formula, space group, method, electron mass (at 11° from [110]) [m_e], electron mass (at 23° from [1−10]) [m_e], electron mass (at 10° from the normal to the ab plane) [m_e]
C14H12N2O5, No. 2, r2SCAN+rVV10, 13, 22, 34